Simulation summary

Compound	System	Method	Remark	Result
C2H6 adsorbed at the a-Al2O3 surface with an F density of 7.2 per nm²	molecular adsorption, coverage 0.90 nm⁻²	r²SCAN+rVV10	not checked against measurements; one small patch, and a learned potential made the glass; the surface is metastable, as it has a lower form	adsorption energy (negative if bound) -0.37 eV
α-cristobalite SiO2(101) slab bearing 4.9 single silanols (≡Si-OH) per square nanometer of surface	band of the Si-O stretch of O bonded to Hf and Si (mixed with the Hf-O stretch of O bonded to Hf and Si; one mode per cell) at the reacting site after the step O-H* + HfI4 → O-HfI3* + HI, computational cell 1.6 nm² in area	HSE06-D3(BJ)	not checked against measurements; the product may have lower forms	infrared intensity (per cell, field normal to the surface) 470 km/mol